r2SCAN+U+rVV10 gives Co3Ge2O5Cl4 (Cm) an area-normalized exfoliation energy of 15.9 meV/Å^2.
r2SCAN gives KSi8As3 (P21/m) a net magnetic moment μ of 0.00 μ_B/atom.
r2SCAN, against HSE06's band edges gives B on Si's site in Sr2Si5N8 (Pmn21) a B acceptor transition level relative to the VBM of 1.09 eV and an ionisation energy of the defect's deepest level with respect to the closer band edge of 1.09 eV.
r2SCAN+rVV10 gives RbNbSe2 (#194) a ρ of 5.88 g/cc, an energy relative to competing phases of 63 meV atom⁻¹ and an atomisation energy per atom of 4.39 eV atom⁻¹.
r2SCAN gives Cs2SrF4 (Pbam) a K_0 of 30 GPa.
r2SCAN gives the (110) surface plane of Zr2W3Re (#212) a workfunction of 4.02 eV.
r2SCAN predicts that TlLa4AlTiTa4O20 (P-1) has a weighted surface energy γ̄ (Wulff shape) of 0.26 J/m2, a surface area fraction of the dominant form on the equilibrium crystal shape of 83 %, a degree of flatness of the equilibrium particle shape of 9.27, an elongation of the equilibrium crystal habit of 1.02 and a sphericity Ψ of the equilibrium particle shape of 0.45.
HSE06 gives MgIn2Ti(BO3)4 (P-1) a computed E_g^SOC of 4.16 eV, a ρ of 4.57 g/cc and an energy relative to competing phases of 38 meV atom⁻¹.
r2SCAN gives LaMgNF2 (#123) a net magnetic moment μ of 0.00 μ_B/atom.
r2SCAN+rVV10 predicts that Ca5Cd3O8 (R-3m) has a shear modulus G of 68 GPa and a Young's modulus of 174 GPa.
HSE06 predicts that CuMg2O3 (C2/m) has an E_form of -2.06 eV atom⁻¹.
r2SCAN+rVV10, at 300 K with vibrations gives Ta2Co2GaSb (#122) a r2SCAN volume at room temperature including vibrational effects of 16.24 A^3/atom.